DFT results

Q: What does HSE06 ΔSCF on r2SCAN+rVV10 geometries give for an O atom (bonded to V; accepting an H bond from O) of intact adsorbed VOCl3 on low-cristobalite SiO2 (101) facet terminated by single silanols at 4.9/nm² (θ = 0.61 nm⁻²) (remark: its lab check passed, but had no case like this)?
A: The core-level O 1s binding energy (from the vacuum level of the adsorbate-free surface, calibrated to one measured line) is 537.70 eV and the core-level O 1s binding-energy shift (relative to the substrate's own line) is -0.25 eV.